an optimally tuned hybrid (PBE-based) predicts that Cu2 K1 S4 Ta1 (Ama2) has a tuned short-range Fock exchange fraction α of 29.2 % and a Wannier function spread (tuning orbital) of 2.19 Å².
HSE06 gives Cu2CdSnSeS3 (Cm) a calculated band-gap energy of 1.00 eV.
r2SCAN+U predicts that Sr5Mn5O13 (P4/m) has a wavenumber of the lowest optical phonon at the Γ point of 94 cm-1.
Eliashberg theory (on r2SCAN's linear response, with PBEsol's spin-orbit correction) predicts that O1 Sn1 Ti3 (Cmcm) has a Sommerfeld coefficient γ (r2SCAN, SOC-corrected where applicable) of 15.05 mJ/(mol K²), an anisotropic Eliashberg Tc (r2SCAN, with any spin-orbit correction) of 8.7 K, an electron-phonon coupling parameter λel-ph of 0.83, an isotropic Eliashberg Tc of 7.6 K, a relative width of the superconducting gap distribution on the Fermi surface in r2SCAN, with any spin-orbit coupling correction of 89 % and a clean-limit λL (r2SCAN, SOC-corrected where applicable) of 83 nm.